Simulation summary

gaseous Ru(allyl)Cl(CO)3, name: (allyl)tricarbonylchlororuthenium | ωB97M-V//ωB97X-D3(BJ) | Ru 4d component of the MO hosting the attached electron after anion rearrangement 41 % | C 2p component of the MO hosting the attached electron after anion rearrangement 24 % | C 2s component of the MO hosting the attached electron after anion rearrangement 13 % | O 2p component of the MO hosting the attached electron after anion rearrangement 8 % | Cl 3p component of the MO hosting the attached electron after anion rearrangement 6 % | residual weight of the rearranged anion's excess-electron orbital after projection onto the occupied free-atom shells 7 %
gaseous RuCp(SiH3)(CO), name: carbonyl(cyclopentadienyl)(silyl)ruthenium | ωB97M-V//ωB97X-D3(BJ) | Ru 4d component of the MO hosting the attached electron after anion rearrangement 50 % | C 2p component of the MO hosting the attached electron after anion rearrangement 28 % | Ru 5s component of the MO hosting the attached electron after anion rearrangement 8 % | r_rms of the excess-electron orbital (rearranged anion) 1.9 Å